r2SCAN predicts that La2Cu3Zn2 (Cmcm) has a Re εr at 633 nm wavelength of -8.9 and an imaginary part of the dielectric function at 633 nm of 16.